Calculated properties

We ran r2SCAN+rVV10 on the ligand transfer F* + Si(CH3)4 → CH3* + SiF(CH3)3, which hands CH3 to a top Zr atom (originally bonded to 6 F) on amorphous ZrF4 (1.39 nm² cell) (remark: one site of one small amorphous model) and found that its Bader charge of the reacting F atom at the transition state is -0.81 e, its Bader charge of the reacting Zr atom at the transition state is 2.80 e, its Bader charge of the reacting Si atom at the transition state is 2.89 e and its Bader charge of the reacting C atom at the transition state is -0.55 e. When the ligand transfer F* + AlCl(CH3)2 → Cl* + AlF(CH3)2, which hands Cl to a top La atom (originally bonded to 9 F; already with 1 Cl in place of as many F) on LaF3(0001) (1.33 nm² cell) is calculated with r2SCAN+rVV10 (remark: other bonds change too; the saddle covers only part of the step; the saddle may be that of another motion), the Bader charge of the reacting F atom at the transition state is -0.89 e, the Bader charge of the reacting Al atom at the transition state is 2.44 e and the Bader charge of the reacting Cl atom at the transition state is -0.82 e.